Calculated properties

thermal (plasma-free) ALD of Ni on Ni(111), NiCl2 + NH3 chemistry (doses: 10 Pa for 2 s then 100 Pa for 10 s, with 5 s purges) was studied in a mean-field microkinetic model on rev-vdW-DF2 (worse than guessing on published processes) (remark: this model missed its lab check; growth may be false or begin too cold, as the functionals may put it too far downhill; saturation is unsure, as dense layers rebuild the surface; self-limited growth), where its net number of Ni atoms deposited per unit area per cycle at 300 °C equals 0.61 atoms/nm².